At the DFT (PBE) level, neutral antisite Ag on the Ta sublattice (AgTa) in AgTaO3 (R-3c) (30-site supercell, all Δμ = 0 relative to the elemental phases) shows a ΔE_f of 11.38 eV.
According to r²SCAN+rVV10, a neutral Mo monovacancy (VMo) (site 4 of 5) in ordered W0.375Mo0.625N (Pm) (32-site supercell, all Δμ = 0 relative to the elemental phases) (remark: doubtful: it includes the strain energy of another functional's geometry) has a ΔE_f of 0.82 eV.
According to DFT (PBEsol), a neutral S monovacancy (VS) (site 4 of 4) in NbWMo2S8 (Pmm2) (24-site supercell, all Δμ = 0 relative to the elemental phases) (remark: doubtful: it includes the strain energy of another functional's geometry) has a ΔE_f of 3.18 eV.
At the DFT (PBEsol) level, a neutral S vacancy in Pb3S2Se (P-3m1) (24-atom cell, from the pure elements) shows a ΔE_f of 2.07 eV.